Simulation summary

formula, space group, case, theory, remark, result
Pt2GeSi, Pmn2_1, "(100) slab, film thickness 3.7 Å", DFT (LDA), -, electron work function 5.0 eV
Ga4Se3S, P3m1, "neutral V_Ga (site 4 of 4), simulation box of 32 atoms", r²SCAN+D3(BJ), -, average displacement of first-nearest-neighbor atoms away from the defect site -0.446 angstrom; largest atomic shift in the host crystal 0.902 angstrom
rock-salt PbTe, Fm-3m, "neutral O interstitial, 32-atom cell, Te-rich", MACE-MPA-0 (machine-learned potential), -, E_f -0.8 eV
double perovskite Ba2ScNbO6, Fm-3m, "K substituting for Ba, 1 in 6", MACE-MPA-0 (machine-learned potential), -, ΔE_sub 3.6 eV
GeSi7, Pm, "As_Si (site 1 of 7), 1-in-28 replacement", AM05, doubtful: it includes the strain energy of another functional's geometry, ΔE_sub 0.4 eV
titanium trialuminide, -, "thin film exposing the (100) face, approximately 10 Å thick, with Co on the outermost Al sites", DFT (PBE), -, net spin moment 0.0 μB per atom
TaNbC2, R-3m, -, DFT (PBEsol), -, ΔE_f -0.7 eV/atom
D023 hafnium trialuminide, -, "(100) slab, film thickness 5.9 Å", DFT (LDA), -, avg. NN distance r_NN 2.785 angstrom; distance between the top and bottom atomic planes of the slab 4.151 angstrom; shortest nearest-neighbor distance 2.756 angstrom
NbMoN2, P3m1, -, DFT (PBE), without LO-TO splitting, maximum zone-center phonon frequency (no LO-TO splitting) 597 cm-1
Sn2S3Se, Pm, "two-dimensional (2D) nanosheet, 1-layer slab", PBE+D3(BJ), -, cleavage energy 0.3 J/m2
monoclinic ZrO2, P21/c, "(010) surface, 5.2 Å film", DFT (PBE), -, ionization energy 3.8 eV
Al4P3As, R3m, "(11-20) slab, film thickness 5.9 Å", DFT (PBEsol), -, surface formation energy 1.0 J/m2
HfSnS4, -, "(110) film, about 8 Å thick ({100} on the underlying cubic axes), with Se for the outermost S", HSE06@PBE, -, ionization energy 6.6 eV
MgZn2Cd3O6, Cm, -, DFT (PBEsol), -, D_calc 5.868 g/cm3; avg. NN distance r_NN 2.022 angstrom; unit cell dimension a 5.951 angstrom; b-axis length 10.30 angstrom; unit cell dimension c 5.434 angstrom; angle between the a and c axes of the conventional cell 90.03 °
In3Sn, Cm, "(010) slab, film thickness 5.5 Å", DFT (PBE), -, electron work function 4.1 eV
half-Heusler NiMnSb, F-43m, "(110) surface, 8.2 Å film", DFT (PBEsol), -, net spin moment 1.3 μB per atom
AlBN2, Cm, "Mg substituting for Al (site 2 of 3), 1 in 9", PBE+D3(BJ), -, computed widest DOS gap near the Fermi level E_F 2.840 eV; computed energy of the lowest unoccupied state relative to the highest occupied state 0.000 eV
Ti4CN, Cmmm, "(100) slab, film thickness 10.6 Å", DFT (PBE), -, surface formation energy 2.6 J/m2
tetragonal lanthanum carbide, I4/mmm, "(110) slab, film thickness 14.0 Å", DFT (LDA), -, electron work function 2.8 eV
GaSc2N3, P-3m1, "Sn_Ga, 1-in-4 replacement", DFT (PBE), -, unit cell dimension a 3.169 angstrom; unit cell dimension c 7.702 angstrom; average bond length at the dopant site (6 nearest neighbors) 2.215 angstrom; volume change per atom 2.016 %
NbWMoSi6, Fmm2, "neutral O interstitial, 27-atom cell", DFT (PBEsol), -, density of states within about 0.4 eV of the Fermi energy 0.248 states/eV per atom
MgCuAg, Imma, -, PET-OMat-S (machine-learned potential), -, Hill-averaged shear modulus G_H 27.87 GPa; Young's modulus (Voigt–Reuss–Hill average) 74.69 GPa; highest phonon frequency at q = 0 for the cell used in the calculation 274.2 cm-1; ν (Hill average) 0.340; polycrystalline P-wave velocity 4.244 km s⁻¹; isotropic aggregate V_S 2.090 km s⁻¹
Ta2NbAlCN3, Pmm2, -, DFT (r2SCAN), -, mean Ta–neighbor distance (6 nearest neighbors) 2.185 angstrom
Co2GeSi, P2_1, "(100) slab, film thickness 13.5 Å", DFT (PBEsol), -, avg. NN distance r_NN 2.315 angstrom; distance between the top and bottom atomic planes of the slab 12.13 angstrom; shortest nearest-neighbor distance 2.261 angstrom